When antisite Ga on the Al sublattice in rhombohedral ordered Ga<sub>0.5</sub>Al<sub>0.5</sub>P (space group R3m, No. 160) (under the most favorable growth conditions for the defect) is calculated with r2SCAN with HSE06 band edges, the defect formation energy E^f for a mid-gap Fermi level is -0.01 eV.